Simulation summary

Task: estimate the r²SCAN ΔSCF on r²SCAN+rVV10 geometries result for a surface Co atom (bonded to H and 9 Co, and to Si of the adsorbate; 0.1 Å above the adsorbate-free surface's top heavy atom; one of 4 alike) beside reacted Si2H6 (split into H4Si2 (on Co) and 2 × H (on Co)) on clean Co(0001) surface (adsorbed at an areal density of 1.19/nm²) (remark: its lab check passed, but had no case like this; other products may be lower; about the mean of a spin-split line).
Answer: core-level Co 2p3/2 binding-energy shift (relative to the substrate's own line) -0.02 eV, initial-state part of the Co 2p3/2 shift (relative to the substrate's own line) -0.12 eV and final-state (screening) part of the Co 2p3/2 shift (relative to the substrate's own line) 0.10 eV

Task: estimate the RPBE ΔSCF on r²SCAN+rVV10 geometries result for a surface Co atom (bonded to 7 Si, and to Br of the adsorbate; 0.5 Å below the adsorbate-free surface's top heavy atom; one of 2 alike) beside reacted Br2 (split into 2 × Br (on Co and Si)) on clean Si-Co-Si trilayer-terminated CoSi₂(111) (adsorbed at an areal density of 0.91/nm²) (remark: its lab check passed, but had no case like this; other products may be lower).
Answer: core-level Co 2p3/2 binding-energy shift (relative to the substrate's own line) -0.31 eV